Computed values

| Crystal | Symmetry | Theory | Result |
|---|---|---|---|
| NbFeRhGa | F-43m | r2SCAN | nearest neighbours (Fe–Ga) 2.64 Å; nearest neighbours (Nb–Fe) 2.64 Å; nearest neighbours (Nb–Rh) 2.64 Å |
| TbPtSi | Pnma | r2SCAN | nearest neighbours (Pt–Si) 2.50 Å; nearest neighbours (Tb–Si) 2.98 Å |
| In₃O₃N | Ima2 | r2SCAN | nearest neighbours (In–N) 2.08 Å; nearest neighbours (In–O) 2.12 Å |
| C₈H₁₀MnN₄O₆ | P2₁/c | r²SCAN+rVV10 | nearest neighbours (O–H) 0.99 Å; nearest neighbours (N–H) 1.02 Å; nearest neighbours (C–H) 1.08 Å; nearest neighbours (C–O) 1.25 Å; nearest neighbours (N–N) 1.33 Å; nearest neighbours (C–N) 1.34 Å |